First-principles data

Within PBEsol on HSE06 geometries, a pair made of substitutional Ge on the Al site and substitutional Y on the Al site in wurtzite aluminum nitride (space group P63mc) (charge 0, spin 1/2, about C1 symmetry, nucleus: N with 3 Al at 1.87 to 1.92 Å and 1 Ge at 1.95 Å, 1.95 Å from the atom with the most spin) (remark: this charge is never the stable one) is found to have an isotropic part of the nitrogen-14 hyperfine tensor of 63.5 MHz, a ¹⁴N anisotropic hyperfine constant b (A∥ = a + 2b) of 5.07 MHz, a CQ(¹⁴N) of 1.60 MHz and a net spin within the atom's Voronoi cell of 0.120 electrons.